HNMe2 adsorbed on fluorinated monoclinic HfO2(001), with 7.6 bridging F per nm², associative (non-dissociative) adsorption at 0.95 nm⁻² by r2SCAN+rVV10 (remark: one of several forms of this termination; the surface is metastable, as it has a lower form) → length of the shortest adsorbate-to-surface N-Hf bond 2.35 Å, shortest H···O hydrogen-bond distance (adsorbate N-H donor) 2.12 Å, maximum change in C–N bond length upon adsorption 0.026 Å, maximum change in N–H bond length upon adsorption 0.012 Å, maximum change in C–H bond length upon adsorption -0.010 Å